Computed values

binary-encounter-Bethe (BEB) theory on G0W0 levels//ωB97X-D3(BJ) predicts that gaseous BF(NH3) (name: amminefluoroboron) (remark: not checked against measurements) has an E(σ_max) for electron-impact ionization of 82 eV. RPBE//r2SCAN+rVV10 gives the etch step (*NH)3SiF + HF(g) + HF(g) → (*NH)2SiF2 + *NH2 + HF(g) (HF breaking the Si-N back bond, with a second HF as the proton's relay; NH in place of three of the site's O neighbours) on α-cristobalite SiO2(101) with 4.9 single silanols per nm² (1.63 nm² cell) (remark: not checked against measurements; a better way to the gas may need less) an energy change on desorption of the gaseous product of 0.14 eV. DFT-r2SCAN predicts that substitutional W on Ni sites at the Σ11 (113)[1-10] symmetric tilt grain boundary of fluorite-type NiSi2 (most stable site, solute coverage of 1 atom per 0.72 nm²) has a shortest W-Si distance from the solute of 2.49 Å, a Bader charge on the W solute atom of 0.03 e and an atomic volume of the W solute (Voronoi) of 14.3 Å3. DFT-HSE06 predicts that erbium substituting for boron in c-boron nitride has a most positive stable charge of 1 e and a minimum stable charge q_min of 0.00 e. r2SCAN+rVV10//rev-vdW-DF2 gives the reaction SiI3OH* → SiI3* + OH* on Si-terminated Mo5Si3(110) (remark: the same calculation in rev-vdW-DF2 missed its lab check; an adsorbed state has a lower form, perhaps behind a barrier; the path may rise further; only an estimate, as no saddle converged) an energy barrier for the surface reaction from the adsorbed initial state of 0.27 eV. DFT-r2SCAN gives the hafnium-aluminum pair (Hf_Y–Al_Y) in cubic yttrium oxide (net charge +1, two Y sites with Y–O bond lengths of 2.25–2.33 Å (×6) and 2.28 Å (×6) respectively) a QTAIM charge of a single O atom 3.1 Å away from the defect centre of -1.44 e, a QTAIM charge of a single O atom 3.6 Å away from the defect centre of -1.55 e, a QTAIM charge of a single Y atom 3.9 Å away from the defect centre of 2.22 e, a QTAIM charge of a single O atom 3.9 Å away from the defect centre of -1.45 e, a QTAIM charge of a single O atom 4.0 Å away from the defect centre of -1.44 e and a QTAIM charge of a single Y atom 4.2 Å away from the defect centre of 2.21 e. transition-state theory on RPBE//r2SCAN+rVV10 predicts that the etch step H(g) → H (on the site's own Si), with the surface's Si-Si (the named bond) parted (the first reaction of H• near the Si-Si back bond of (*Si)2SiCl2; once the site has reacted with 1 Cl2) on Si(111) whose top-layer Si atoms each carry one Cl (lateral cell area of 1.15 nm²) (remark: r2SCAN+rVV10 missed its lab check on barriers; an adsorbed atom starts beneath the surface; another bond may react more easily; includes the strain of a crowded layer; semilocal DFT tends to lower or remove radicals' barriers) has a log10 of the rate of passing over the activation barrier in s⁻¹ per available site, gas reactant at 1 Torr, 25 °C of -1.6, a log10 of the rate of passing over the activation barrier in s⁻¹ per available site, gas reactant at 1 Torr, 250 °C of 1.4 and a log10 of the rate of passing over the activation barrier in s⁻¹ per available site, gas reactant at 1 Torr, 600 °C of 3.0. r2SCAN + dilute-defect thermodynamics predicts that WSi2 (tungsten disilicide) (space group I4/mmm) (0.2 at% Si above stoichiometry) (remark: this method missed its lab check on diffusion in compounds; may not be converged with the cell's size) has a total effective activation energy (vacancy formation plus migration) for diffusion perpendicular to the c axis by Si vacancies at 300 °C of 3.69 eV, a total effective activation energy (vacancy formation plus migration) for diffusion perpendicular to the c axis by W vacancies at 300 °C of 6.33 eV and an effective activation energy for Si interstitial-mediated diffusion in the basal plane at 300 °C (formation + migration) of 5.34 eV.